First-principles data

Formula, Symmetry, Case, Functional, Remark, Surface energy [J/m²]
K5CuSb2, R-3m, (10-17) surface, r2SCAN, perhaps lowered by a distortion, 0.37
CaZnGa3, I4mm, (100) surface, r2SCAN, -, 0.90
V₄Ni₂O₉, Cc, (203̄) surface, r2SCAN, -, 1.22
Bi₄Sc₅Se, I4/mmm, (110) surface, r2SCAN+rVV10, -, 0.59
RuBa₄O₆, R3̄c, (011̄2) surface, r2SCAN, -, 0.85
Ga₂TeS₂, Cc, (101̄) surface, r2SCAN+rVV10, -, 0.45
Pt₃Ta, P2₁/m, (122̄) surface, r2SCAN, -, 2.22
YAsO₃, P2₁/m, (101̄) surface, r2SCAN, -, 0.36
Nb₃Sr₂Li₂O₁₀, I4/mmm, (101) surface, r2SCAN, -, 1.06
PdSrBa₂, Pnma, (021) surface, r2SCAN, -, 0.37
Sc6Os7Al16, Fm-3m, (111) surface, r2SCAN+rVV10, -, 2.06
CuMg₂Li₂, R3̄m, (011̄2) surface, r2SCAN, -, 0.76